{"formula": "one Cl atom on unsupported pristine single-layer graphene", "xc": "rev-vdW-DF2 on r²SCAN+rVV10 geometries", "remark": "r2SCAN+rVV10 missed the one such barrier measured; bonds of the sheet break open; the atom probably desorbs more easily than it passes; partly strain, at r2SCAN+rVV10's lattice constant", "barrier to pass through the sheet from where it lands [eV]": 13.03}
{"formula": "single Cd atom on S-deficient freestanding monolayer 1T-PtS2, with a closest pair of S atoms removed from the top and bottom surfaces", "xc": "rev-vdW-DF2 on r²SCAN+rVV10 geometries", "remark": "not checked against measurements; the empty opening is metastable; assumes that the spin changes freely", "barrier to pass through the sheet from where it lands [eV]": 1.19, "barrier to pass through the sheet from its deepest site [eV]": 1.35}